DFT results

Q: What does HSE12s give for VMoN2(11-20) [P-6m2] (5.6 Å slab)?
A: The density of states within about 0.2 eV of the Fermi level is 0.362 states/eV per atom.

Task: estimate the HSE06 result for W2Mo13(010) [P-1] (12.8 Å slab) (remark: doubtful: a label or description may not fit the structure that was computed).
Answer: density of states within about 0.2 eV of the Fermi level 0.536 states/eV per atom

Q: What does PBEsol give for PdAg3(10-10) [P63/mmc] (9.8 Å slab) (remark: doubtful)?
A: The density of states within about 0.2 eV of the Fermi level is 0.334 states/eV per atom.

Task: estimate the r2SCAN result for Mg3Ir2CuIn3(10-10) [P-62m] (13.2 Å slab) (remark: doubtful).
Answer: density of states within about 0.2 eV of the Fermi level 0.373 states/eV per atom

Task: estimate the HSE06 result for Ta4FeCo [I422].
Answer: density of states within about 0.2 eV of the Fermi level 0.641 states/eV per atom

Task: estimate the PBEsol result for the (110) surface of CoCu3Al [I4mm] (5.6 Å film).
Answer: density of states within about 0.2 eV of the Fermi level 0.744 states/eV per atom, spin polarisation near the Fermi level -44.14 % and largest spin moment on one atom 1.752 μB

Task: estimate the HSE06 result for Ti2Ag3(100) [P4/nmm] (10.0 Å slab).
Answer: density of states within about 0.2 eV of the Fermi level 0.390 states/eV per atom, spin polarisation near the Fermi level -25.90 % and largest spin moment on one atom 1.635 μB

Q: What does rVV10 give for tantalum ditelluride [R3m]?
A: The density of states within about 0.2 eV of the Fermi level is 0.953 states/eV per atom and the mean Fermi velocity is 2.526 10⁵ m/s.

Task: estimate the r2SCAN result for the (100) surface of CaRhSiN [P4/nmm] (7.7 Å film) (remark: doubtful).
Answer: density of states within about 0.2 eV of the Fermi level 0.231 states/eV per atom

Q: What does HSE06 give for ordered ZrIn0.5Al0.5(100) [I4/mmm] (6.5 Å slab)?
A: The density of states within about 0.2 eV of the Fermi level is 0.729 states/eV per atom.

Q: What does PBEsol+U give for HoAu2(001) [I4/mmm] (4.5 Å slab) (remark: doubtful)?
A: The density of states within about 0.2 eV of the Fermi level is 1.762 states/eV per atom.

Q: What does HSE06 give for LaScAl2 [P4/mmm]?
A: The density of states within about 0.2 eV of the Fermi level is 0.407 states/eV per atom and the mean Fermi velocity is 5.386 10⁵ m/s.